Calculated properties

Calculations on Li on Al's site next to Ti on Al's site in wurtzite AlN [P63mc] (charge -2, spin 1/2, about Cs symmetry, nucleus: Ti with 4 N at 1.86 to 2.16 Å, part of the defect and with the most spin) with DFT-HSE06 (remark: transition-metal guests' couplings missed their lab check; much of the isotropic part may be the PAW potential's error; the orbital term is left out, and may be large) yield a principal titanium-47 hyperfine parameter closest to zero of 26.4 MHz, a ⁴⁷Ti hyperfine matrix eigenvalue with the second-largest absolute value of 27.0 MHz, a ⁴⁷Ti hyperfine matrix eigenvalue with the largest absolute value of 74.3 MHz and an a_iso^core(⁴⁷Ti) of 54.9 MHz.